CaY2Cu2Al7 (R-3m) was studied in DFT-r2SCAN, where its incompressibility equals 87 GPa.
LaGdCu2O2S2 (P4mm) was studied in DFT-r2SCAN, where its incompressibility equals 94 GPa.
Within DFT-r2SCAN, Y3Mg4Pd4 (Immm) is found to have an incompressibility of 75 GPa.
Within DFT-r2SCAN, CuHgSeCl (Pbam, #55) is found to have an incompressibility of 35 GPa.
Within r2SCAN+U, KNiAl2(PO4)3·2H2O (C2/c) is found to have an incompressibility of 85 GPa.
Within DFT-r2SCAN, Ba2Mg3Pt2 (C2/m, #12) is found to have an incompressibility of 42 GPa.
Within DFT-r2SCAN, Sr2Pt (Pnnm, #58) is found to have an incompressibility of 28 GPa.
Mg6RuO8 (Fm-3m, #225) was studied in DFT-r2SCAN, where its incompressibility equals 145 GPa.